First-principles data

| compound | symmetry | functional | lowest optical phonon at the zone centre (negative if imaginary) [cm⁻¹] |
|---|---|---|---|
| Li<sub>4</sub>MgPbO<sub>4</sub> | C2/m | MACE-MPA-0 (machine-learned potential) | -112.2 |